DFT results

Within r2SCAN+rVV10, orthorhombic zinc beryllium telluride (ZnBeTe2) (Pmc2_1) is found to have a calculated energy gap of the non-polar reference of 1.60 eV.
Within r²SCAN, hexagonal potassium magnesium oxide (K6MgO4) (P6_3mc) is found to have a calculated energy gap of the non-polar reference of 1.58 eV.
Within r²SCAN, monoclinic tin niobium oxide (SnNbO4) (Cm) is found to have a calculated energy gap of the non-polar reference of 0.51 eV.
Within r²SCAN, tetragonal gallium antimonate (GaSbO4) (I4_1md) is found to have a calculated energy gap of the non-polar reference of 1.22 eV.
triclinic yttrium aluminum oxide (Y4Al4O11) (P1) was studied in r²SCAN, where its calculated energy gap of the non-polar reference equals 0.63 eV.
Within r²SCAN, orthorhombic calcium tin oxide (Ca3Sn2O7) (Cmc2_1) is found to have a calculated energy gap of the non-polar reference of 3.33 eV.
orthorhombic calcium pyrotantalate (Ca2Ta2O7) (Cmc2_1) was studied in r²SCAN, where its calculated energy gap of the non-polar reference equals 3.42 eV.
rhombohedral calcium lutetium oxide (Ca3Lu4O9) (R3) was studied in r²SCAN, where its calculated energy gap of the non-polar reference equals 3.40 eV.
monoclinic cadmium hydroxide (Cd(OH)2) (Cm) was studied in r²SCAN, where its calculated energy gap of the non-polar reference equals 1.78 eV.
Within r2SCAN+U, hexagonal indium manganite (P6_3cm) is found to have a calculated energy gap of the non-polar reference of 0.95 eV.
Within r²SCAN, hexagonal potassium hexafluorogermanate (P6_3mc) is found to have a calculated energy gap of the non-polar reference of 2.27 eV.
Within r2SCAN+rVV10, hexagonal rubidium mercury sulfide (Rb6HgS4) (P6_3mc) is found to have a calculated energy gap of the non-polar reference of 1.25 eV.
orthorhombic Ag2SnTeS2 (Cmc2_1) was studied in r2SCAN+rVV10, where its calculated energy gap of the non-polar reference equals 0.20 eV.
rhombohedral magnesium indium tantalum oxide (Mg2InTaO6) (R3) was studied in r²SCAN, where its calculated energy gap of the non-polar reference equals 4.41 eV.
Within r²SCAN, orthorhombic NaSi2N3 (Cmc2_1) is found to have a calculated energy gap of the non-polar reference of 3.70 eV.
orthorhombic lanthanum magnesium zinc sulfide (La2MgZnS5) (Cmc2_1) was studied in r²SCAN, where its calculated energy gap of the non-polar reference equals 0.87 eV.
Within r²SCAN, orthorhombic barium titanate is found to have a calculated energy gap of the non-polar reference of 2.17 eV.
Within r²SCAN, LiNbO3-type zinc metagermanate is found to have a calculated energy gap of the non-polar reference of 2.59 eV.
rhombohedral strontium bismuth titanium oxide (SrBi2TiO6) (R3) was studied in r²SCAN, where its calculated energy gap of the non-polar reference equals 2.98 eV.
Within r²SCAN, orthorhombic strontium copper fluoride (SrCuF4) (Cmc2_1) is found to have a calculated energy gap of the non-polar reference of 1.40 eV.
CaGa2O4 (Ama2) was studied in r²SCAN, where its calculated energy gap of the non-polar reference equals 2.43 eV.